DFT results

formula; system; theory; remark; ⁷¹Ga C_Q [MHz]
amorphous In-Ga oxide (In:Ga = 1:5); "Ga atom (bonded to 4 O; 3.36 Å from the defect) at an O vacancy (charge +2; the missing O was bonded to 2 Ga; nearest metals Ga at 2.7 Å, Ga at 2.7 Å, Ga at 2.9 Å, Ga at 2.9 Å and Ga at 3.4 Å)"; HSE06 on r²SCAN geometries; "such values missed their lab check; a learned potential made the glass; includes a lasting rearrangement of the glass; the sign means little, as η is near 1"; -17.5
amorphous gallium zinc oxide with an atomic Ga:Zn ratio of 5:1; "Ga atom (bonded to 5 O; 3.41 Å from the defect) at an O vacancy (charge 0; the missing O was bonded to 3 Ga; nearest metals Ga at 1.5 Å, Ga at 1.6 Å, Ga at 2.3 Å, Ga at 3.4 Å and Ga at 3.4 Å)"; HSE06 on r²SCAN geometries; "such values missed their lab check; a learned potential made the glass"; 4.6